{"formula": "splitting of chemisorbed PH3 into adsorbed PH2 and a hydrogen adatom on Al-terminated Ni2Al3(10-11)", "xc": "rev-vdW-DF2", "remark": "this method missed its lab check", "activation barrier from the adsorbed reactant [eV]": 0.34, "energy of the transition state relative to the gas-phase reactant [eV]": -0.39}
{"formula": "bond-breaking step SiH(CH3)3* → Si(CH3)3* + H* on fluorine-precovered molybdenum (110), 10.7 F nm⁻²", "case": "surface cell area 1.12 nm²", "xc": "r²SCAN+rVV10//rev-vdW-DF2", "remark": "the same calculation in rev-vdW-DF2 missed its lab check on clean surfaces' barriers; the layer has a lower arrangement that the search missed; the layer rearranges into a higher form than its reference, and a lower one may exist; the clean surface's value is doubtful; it binds differently on the clean surface", "energy of the transition state less that on the clean surface, both relative to the gas [eV]": -0.52}
{"formula": "wurtzite ZnO containing 8.33 at.% beryllium relative to total cations", "case": "uniform switching path through layered-hexagonal, (0001) film, ε_biax = +2%, one quasirandom Zn44Be4O48 cell", "xc": "PBEsol", "remark": "the same calculation in r2SCAN+rVV10 missed its lab check; real films switch at far lower fields", "intrinsic coercive field from the path's steepest slope (forward) [MV/cm]": 21.9, "intrinsic coercive field from the path's steepest slope (backward) [MV/cm]": 21.8}
{"formula": "4H-carborundum", "case": "Sc dopant on a Si site complexed with an Al dopant on a Si site, 4H polytype, charge -1, spin 1/2, on the hexagonal site of Si and the quasi-cubic site of Si, about Cs symmetry, nucleus: Al with 4 C at 1.95 to 1.99 Å, part of the defect, 1.99 Å from the atom with the most spin", "xc": "PBEsol on HSE06 geometries", "remark": "the isotropic part lacks core polarization", "isotropic ²⁷Al hyperfine coupling a [MHz]": -16.0, "axial ²⁷Al hyperfine coupling b (A∥ = a + 2b) [MHz]": 1.82}
{"formula": "amorphous Al2O3 with 7.2 OH per nm²", "case": "Cl atom (bonded to Mo; accepting 2 H bonds from O; one of 4 alike) of intact adsorbed MoCl5, coverage 0.90 per nm²", "xc": "r²SCAN on r²SCAN+rVV10 geometries", "remark": "one small patch, and a learned potential made the glass; the surface is metastable, as it has a lower form", "Bader charge of Cl (ground state) [e]": -0.51, "Bader charge of Cl (with the core hole, counting its charge) [e]": 0.07, "adsorbate's gain of Bader electrons with the core hole (which overstates the charge transfer)": 0.17, "range of the initial-state Cl 2p3/2 shifts over the like atoms (highest less lowest) [eV]": 0.30}
{"formula": "bare RuO2(110)", "case": "reaction N2H4 → NHNH2* + H* (dissociative adsorption), 1.18 nm² cell", "xc": "rev-vdW-DF2//r²SCAN+rVV10", "remark": "not checked against measurements; its electronic state is in doubt; r2SCAN+rVV10's magnetism here may be an artefact", "adsorption energy before reaction (negative if bound) [eV]": -2.45, "reaction energy (from the separated reactants to the product) [eV]": -2.29}
{"formula": "(Li, Hf) co-doped layered hexagonal GaN with 4.17% Li and 8.33% Hf on the cation sites, layers held flat", "case": "cell and ions relaxed to zero stress, single Ga42Hf4Li2N48 SQS cell", "xc": "r2SCAN", "remark": "not checked against measurements", "lattice constant a [Å]": 3.345, "lattice constant c [Å]": 4.711}
{"formula": "low-density a-InGaZnO4 model with ρ = 4.75 g·cm⁻³", "case": "O atom (neighbours Ga at 1.79 Å (which has 4 O), Ga at 1.85 Å (4 O), In at 2.08 Å (6 O)), sample 7, generated by quenching, no defect introduced, smeared by 1 eV, energy axis anchored to the peak position measured for ZnO", "xc": "r²SCAN with a full core hole", "remark": "such values missed their lab check; a learned potential made the glass", "onset of the O K-edge absorption (where the cross-section reaches 0.25 Mb) [eV]": 532.88, "centroid of the O K-edge absorption (over 528 to 548 eV) [eV]": 539.18, "peak energy of the O K-edge absorption (1st of 3 peaks) [eV]": 534.5, "peak energy of the O K-edge absorption (2nd of 3 peaks) [eV]": 538.1, "peak energy of the O K-edge absorption (3rd of 3 peaks) [eV]": 543.2}
{"formula": "Sc(N(CH3)2)3(g) + HCOOH(g) → Sc(N(CH3)2)2(HCOO)(g) + HN(CH3)2(g)", "xc": "collision theory for hard spheres 5 Å across", "remark": "not checked against measurements; no saddle was found, and the real rate may be far lower", "log10 of an upper bound on the rate constant in cm³ molecule⁻¹ s⁻¹ (100 °C, high-pressure limit)": -9.4, "log10 of an upper bound on the rate constant in cm³ molecule⁻¹ s⁻¹ (200 °C, high-pressure limit)": -9.4, "log10 of an upper bound on the rate constant in cm³ molecule⁻¹ s⁻¹ (300 °C, high-pressure limit)": -9.3, "log10 of an upper bound on the rate constant in cm³ molecule⁻¹ s⁻¹ (400 °C, high-pressure limit)": -9.3}
{"formula": "unfunctionalized (10-10) face of ZnO in the wurtzite structure", "case": "surface Zn atom (bonded to 3 O, and to O of the adsorbate; level with the adsorbate-free surface's top heavy atom; Zn-O 1.93 to 2.07 Å, Zn-adsorbate O 1.94 Å) beside reacted HCOOH (split into CHO2 (on Zn) and H (on O)), coverage 0.75 × 10¹⁴ cm⁻²", "xc": "PBEsol ΔSCF on r²SCAN+rVV10 geometries", "remark": "other products may be lower", "core-level Zn 2p3/2 binding-energy shift (relative to the substrate's own line) [eV]": 0.64}
{"formula": "α-cristobalite SiO2(101) surface with 4.9 NH2/nm²", "case": "reaction N-H* + GaMe3 → N-GaMe2* + CH4 (first ligand exchange), 1.63 nm² supercell", "xc": "transition-state theory on HSE06-D3(BJ)//r²SCAN+rVV10 with a CCSD(T) cluster correction", "remark": "r2SCAN+rVV10 missed its lab check on barriers; the surface is metastable, as it has a lower form", "log10 of the rate constant of crossing the barrier in s⁻¹ (from the adsorbed state, 400 °C)": 1.3}
{"formula": "Ta in place of one N atom in the top plane of the N-terminated ε-TaN(10-11) surface", "case": "Ta relaxes off the site", "xc": "rev-vdW-DF2", "height of Ta above the clean surface's top atoms [Å]": 0.77, "displacement of Ta from the lattice site [Å]": 1.34, "distance from Ta to the nearest N [Å]": 2.14, "distance from Ta to the nearest Ta [Å]": 2.60, "Bader charge of Ta [e]": 0.11, "largest displacement of a host atom [Å]": 0.19}
{"formula": "m-hafnium(IV) oxide", "case": "O interstitial complexed with a Ti dopant on a Hf site, charge -1, spin 1/2, about C1 symmetry, nucleus: Hf with 8 O at 2.06 to 2.31 Å, 2.18 Å from the atom with the most spin", "xc": "DD-PBE0 on HSE06 geometries", "remark": "this charge is never the stable one; the isotropic part lacks core polarization", "isotropic ¹⁷⁷Hf hyperfine coupling a [MHz]": -19.9, "axial ¹⁷⁷Hf hyperfine coupling b (A∥ = a + 2b) [MHz]": -0.69}
{"formula": "gas-phase dissociative ionization e⁻ + ScH(NMe2)2 → ScH(NMe2)⁺ + NMe2 + 2 e⁻", "xc": "PBE0-D3(BJ)//ωB97X-D3(BJ)", "remark": "not checked against measurements", "thermochemical threshold energy at 0 K [eV]": 9.54}
{"formula": "bare (10-10) face of AlN", "case": "N atom (bonded to 2 C and Hf, and to Al of the surface; one of 2 alike) of adsorbed HfCp(NMe2)3 (with a ligand detached from its metal), coverage 0.59 × 10¹⁴ cm⁻²", "xc": "r²SCAN+rVV10", "remark": "partly dissociated, with a bond stretched by over 18%; at best metastable, as a reacted form is lower", "shortest bond length N-C [Å]": 1.47, "longest bond length N-C [Å]": 1.48, "bond length N-Hf [Å]": 2.26, "bond length N-Al (to the surface) [Å]": 1.91, "height above the adsorbate-free surface's top heavy atom [Å]": 1.9}
{"formula": "silicon carbodiimide nitride", "sg": "#41", "case": "Mn dopant on a Si site", "xc": "r²SCAN with HSE06 band edges", "remark": "a further charge may be stable; this method missed its lab check", "highest stable charge [e]": 1, "lowest stable charge [e]": -2}
{"formula": "Zn/Au(111) (single adatom, B step, triangular microfacet)", "xc": "transition-state theory on PBEsol with r²SCAN+rVV10's prefactor", "remark": "the same calculation in r2SCAN+rVV10 missed its lab check on barriers; only a scale, as the barrier is under 3 kT", "rate per path of hopping on the terrace (250 °C) [s⁻¹]": 1.4e+11, "rate per path of hopping on the terrace (400 °C) [s⁻¹]": 2.5e+11}
{"formula": "GeSe2 glass", "case": "reaction Ge-Se + HF → Ge-F + H-Se of one molecule with one Ge-Se bond, min. found across such bonds", "xc": "PBE0-D3(BJ) on r²SCAN+rVV10 geometries", "remark": "barely checked against measurements; a learned potential made the glass; probably about 0.2 eV too low, to judge by coupled cluster on molecules", "transition-state energy (relative to the free gas and the empty glass) [eV]": 0.43}
{"formula": "In2O3 in the amorphous phase", "case": "O atom (bonded to 4 In; 2.81 Å from the defect) at an O vacancy (charge +2; the missing O was bonded to 3 In; nearest metals In at 2.1 Å, In at 2.2 Å, In at 2.5 Å, In at 3.4 Å and In at 3.8 Å)", "xc": "HSE06 on r²SCAN geometries", "remark": "such values missed their lab check; a learned potential made the glass", "quadrupole coupling C_Q of ¹⁷O [MHz]": 2.52}
{"formula": "an O vacancy with added NH near the interface of amorphous Al2O3 on amorphous In3GaZn2O8", "case": "0.4 Å into the amorphous In3GaZn2O8 from interface 1", "xc": "TASK", "remark": "one site in one model; a metastable level in HSE06; the glass itself may hold the carrier; its depth differs with its charge; the same calculation in HSE06 missed its lab check", "transition level above valence band of amorphous In3GaZn2O8 (+2/+1) [eV]": 0.83}
{"formula": "cyclo[CH2CH2CH2CH2CH2](ads) on RuAl(110), Al/Ru-terminated", "xc": "rev-vdW-DF2", "remark": "this method missed its lab check on binding energies", "harmonic free energy of adsorption at 10 Pa (200 °C) [eV]": 0.46, "harmonic free energy of adsorption at 10 Pa (300 °C) [eV]": 0.71, "harmonic free energy of adsorption at 10 Pa (400 °C) [eV]": 0.95}
{"formula": "columbium carbide", "sg": "#225", "case": "interstitial Ag", "xc": "r2SCAN", "remark": "not checked against measurements; it pushes an atom of C off its site", "solution energy (against bulk Ag) [eV]": 8.97}
{"formula": "aqueous reaction of HF with Si(OH)3–NH2 (a molecular model of silicon nitride) to cleave the Si–N linkage", "case": "no explicit water beyond the model, etchant concentration 1 mol·L⁻¹, associative mechanism", "xc": "DLPNO-CCSD(T)/CBS//B3LYP-D4 plus ωB97M-V/SMD solvation", "remark": "this method missed its lab check; ωB97M-V's Si-N barriers are far below those from measured etch rates", "Gibbs energy barrier at 25 °C (largest rise from the reactants or any minimum reached first) [kJ/mol]": 25.6, "log10 of the Eyring rate per bond in s⁻¹ (25 °C, 1 mol/L of etchant)": 8.3}
{"formula": "reaction of Ti(OH)2I2 with H2O to form Ti(OH)3I and HI in the gas phase", "xc": "transition-state theory with Eckart tunneling on CCSD(T)//ωB97X-D3(BJ)", "remark": "the same calculation in ωB97M-V missed its lab check on rates; its basis overbinds saddles with such heavy atoms, so the barrier is probably too low", "log10 of the rate constant in cm³ molecule⁻¹ s⁻¹ (100 °C, high-pressure limit)": -17.2, "log10 of the rate constant in cm³ molecule⁻¹ s⁻¹ (200 °C, high-pressure limit)": -16.5, "log10 of the rate constant in cm³ molecule⁻¹ s⁻¹ (300 °C, high-pressure limit)": -15.9, "log10 of the rate constant in cm³ molecule⁻¹ s⁻¹ (400 °C, high-pressure limit)": -15.5}
{"formula": "Ni/Si-terminated NiSi(111) with one Ni atom 1.7 Å below the surface replaced by Sc", "case": "c > a > b cell setting, Sc does not stay on the site when relaxed", "xc": "r²SCAN+rVV10 on rescaled rev-vdW-DF2 geometries", "remark": "the same calculation in rev-vdW-DF2 missed its lab check on pure metals; a host atom moved far off its site; metastable, as a structure with a displaced host atom lies lower", "substitution energy (Sc taken from solid Sc, Ni returned to ferromagnetic solid Ni) [eV]": 0.49}
{"formula": "h-boron nitride", "case": "B antisite on the N site complexed with an Al dopant on a B site, at the measured lattice, charge -1, spin 1/2, about Cs symmetry, nucleus: B with 2 N at 1.46 Å and 1 B at 1.62 Å, 1.62 Å from the atom with the most spin, mean of 2 alike", "xc": "r²SCAN on HSE06 geometries", "quadrupole coupling eQVzz/h of ¹¹B [MHz]": 4.32, "net spin on the atom (in its Voronoi cell) [electrons]": 0.041}
{"formula": "SiH3N(CH3)2* → SiH2N(CH3)2* + H* on the Si-terminated TaSi2(10-12) surface with 7.9 CH3O/nm² preadsorbed", "case": "surface cell area 1.53 nm²", "xc": "harmonic transition-state theory on optB88-vdW//rev-vdW-DF2", "remark": "the same calculation in rev-vdW-DF2 missed its lab check on clean surfaces' barriers; the layer has a lower arrangement that the search missed; the surface itself rearranges; counts from the reactant's rearranged layer; the top may be too high, as its layer is in a higher form than the reactant's; the search may have missed a lower arrangement of the layer; may include a further rebuilding of the surface; may be too fast, as any rise to the separated fragments isn't counted", "log10 of the reaction probability per collision from the gas (300 °C, if the layer doesn't block it)": -15.6}
{"formula": "trimolybdenum silicide", "sg": "#223", "case": "solute Cr atoms, chemical-potential range limited by precipitation of the pure elements or by vacancies forming spontaneously, without other compounds as competing phases", "xc": "PBEsol on r²SCAN geometries", "remark": "not checked against measurements", "equilibrium activation energy of diffusion as an interstitial, from its most stable site (Mo-rich) [eV]": 6.39, "equilibrium activation energy of diffusion as an interstitial, from its most stable site (Si-rich) [eV]": 6.89}
{"formula": "ZrSiO4", "sg": "I41/amd", "case": "P on Si's site next to P on Si's site, charge +1, spin 1/2, about Cs symmetry, nucleus: P with 4 O at 1.53 to 1.55 Å, part of the defect, 3.02 Å from the atom with the most spin", "xc": "HSE06", "remark": "this charge is never the stable one", "net spin on the atom (in its Voronoi cell) [electrons]": 0.000}
{"formula": "SiHI2 adsorbed on Si-terminated tetragonal WSi2(112) precovered with 14.5 Si per nm²", "case": "1.24 nm² cell", "xc": "RPBE//rev-vdW-DF2", "remark": "the same calculation in rev-vdW-DF2 missed its lab check on clean surfaces; an adsorbed state may be short-lived; the search may have missed a lower arrangement of the layer", "formation energy (against HI(g), SiH4(g) and H2(g)) [eV]": -1.72, "change in adsorption energy from the clean surface (positive if weaker) [eV]": 0.08}
{"formula": "C-type yttrium sesquioxide", "case": "F dopant on an O site complexed with a F dopant on an O site, charge +1, spin 1/2, about C1 symmetry, nucleus: Y with 4 O at 2.19 to 2.30 Å and 2 F at 2.32 to 2.42 Å, with the most spin", "xc": "DD-PBE0 on HSE06 geometries", "remark": "hardly checked against measurements for such a metal; this charge is never the stable one; the orbital term is left out, and may be large; the isotropic part lacks core polarization", "isotropic ⁸⁹Y hyperfine coupling a [MHz]": -44.3, "axial ⁸⁹Y hyperfine coupling b (A∥ = a + 2b) [MHz]": -4.28}
{"formula": "amorphous In-Ga mixed oxide with a molar In-to-Ga ratio of 2:1", "case": "In atom (neighbours O at 2.06, 2.11, 2.15, 2.37 and 2.57 Å; H at 1.85 Å; nearest metal Ga at 3.28 Å; 1.85 Å from the defect) at interstitial H (charge -1; as H on metal; nearest metals In at 1.9 Å, In at 1.9 Å, Ga at 2.6 Å, In at 3.2 Å and Ga at 3.3 Å)", "xc": "r²SCAN ΔSCF", "remark": "not checked against measurements; a learned potential made the glass; usually not the lowest form at this charge; includes a lasting rearrangement of the glass; without the cell's charged background, about 0.2 eV higher per unit of positive charge", "core-level In 3d binding-energy shift (relative to its element's mean in the defect-free film) [eV]": -0.29}